Calculated properties

## Sc2Hf2N3 (C2/m)
r²SCAN results
g(E_F): 0.28 per eV per atom

## La4AsP2O (Cmcm, orthorhombic)
r2SCAN+rVV10 results
g(E_F): 0.40 per eV per atom

## La2Pd5Sn2 (P4/mmm, tetragonal)
r²SCAN results
g(E_F): 0.47 per eV per atom

## ScTi2N3 (Immm, orthorhombic)
r²SCAN results
g(E_F): 0.34 per eV per atom

## Ca2RhHfO6 (P21/c)
r²SCAN results
g(E_F): 0.17 per eV per atom

## Dy2Ni2Al (Immm)
r²SCAN results
g(E_F): 0.56 per eV per atom

## Ti2CAs (P63/mmc, hexagonal)
r²SCAN results
g(E_F): 0.64 per eV per atom

## LaSbP2 (Cm, monoclinic)
r²SCAN results
g(E_F): 0.010 per eV per atom